When SnRhNiHf (F-43m, No. 216) is calculated with DFT-r2SCAN, the reflectance at a wavelength of 450 nm is 46 %, the reflectance at a wavelength of 550 nm is 45 %, the reflectance at a wavelength of 633 nm is 44 % and the reflectance at a wavelength of 650 nm is 42 %.
We ran DFT-r2SCAN on GaPtRh2Sc4 (R-3m, No. 166) and found that its reflectance at a wavelength of 450 nm is 30 %, its reflectance at a wavelength of 550 nm is 33 %, its reflectance at a wavelength of 633 nm is 50 % and its reflectance at a wavelength of 650 nm is 53 %.
When Ga2IrSc5 (I4/mcm, No. 140) is calculated with DFT-r2SCAN, the reflectance at a wavelength of 450 nm is 43 %, the reflectance at a wavelength of 550 nm is 48 %, the reflectance at a wavelength of 633 nm is 52 % and the reflectance at a wavelength of 650 nm is 53 %.
When Ti5Sn3 (P63/mcm) is calculated with DFT-r2SCAN, the reflectance at a wavelength of 450 nm is 40 %, the reflectance at a wavelength of 550 nm is 50 %, the reflectance at a wavelength of 633 nm is 54 % and the reflectance at a wavelength of 650 nm is 55 %.